DFT results

When Hf2ZrIrAu2Al3 (space group Amm2, #38) is calculated with HSE06, the theoretical electronic band gap is 0.00 eV. When a neutral vacancy on the Ag sublattice (site 3 of 3) in Ca2Ag4ZnGa3 (space group P-4m2, #115) (periodic cell with 30 atoms) is calculated with r2SCAN, the D(E) averaged from about 0.4 eV below to about 0.4 eV above EF is 0.446 states/eV per atom. We ran r2SCAN+D3(BJ) on the (1 0 0) facet of Hg2ZnTe3 (space group I-4m2, #119) (4.5 Å thick film) and found that its specific surface energy is 0.26 J/m². When ZrNiAl-type LaPdSn is calculated with r2SCAN+SOC, the volume per atom is 24.0 Å³/atom. We ran PBEsol+SOC on LiUN2 (space group I4_1/amd, #141) (remark: doubtful) and found that its magnetization M is 0.15 Bohr magnetons per atom. We ran PET-OMAD-S (machine-learned potential) on a neutral C interstitial in Ti4AlSiC2 (space group P-6m2) (32-atom cell, from the pure elements) and found that its formation energy E_f is 0.86 eV. We ran HSEsol+SOC on the (1 1 0) facet of SrReO3 (space group C2/m, #12) (15.6 Å thick film) and found that its electron affinity (EA) is 2.39 eV. When Pt replacing Co (site 2 of 6) in Co6Pd (space group P-3m1, #164) (x_Pt = 8.33%) is calculated with PBEsol, the D(E) averaged from about 0.4 eV below to about 0.4 eV above EF is 1.014 states/eV per atom, the degree of spin polarisation around EF is -53.95 %, the total magnetization of the cell is 18.93 μ_B and the largest on-site spin moment is 1.918 μ_B. When Sr replacing Yb in C14 YbOs2 (1-in-12 replacement) is calculated with rMS-RPBEl (remark: doubtful: it includes the strain energy of another functional's geometry), the ΔE_sub is 1.82 eV. We ran HSEsol on Ga replacing Sn (next to 12 Nb) in Ta2Nb10Sn3As (space group Pmmm, #47) (1-in-6 replacement) and found that its D(E) averaged from about 0.4 eV below to about 0.4 eV above EF is 0.754 states/eV per atom. When Ca4MgCdP2As2 (space group Cm, #8) is calculated with r2SCAN, the conduction-band effective mass is 0.39 m_0. We ran vdW-DF2 on Sr2NF (space group Fd-3m, #227) and found that its conduction-band effective mass is 0.35 m_0.